* Sr2FeGaAsO3 (space group P4/nmm): GGA-PBEsol formation energy -1.9 eV per atom
* Cr2Mo2Te5 (space group P-1): r2SCAN+rVV10 volume 25 Å³ per atom
* CuBeO2 (space group P42/mmc), (101) surface: r²SCAN (remark: may be polar) surface energy 1.4 J/m²
* O5WZn3 (space group P1, No. 1): r²SCAN density 7.14 g/cm³, energy above competing phases 69 meV/atom, cohesive energy 4.69 eV/atom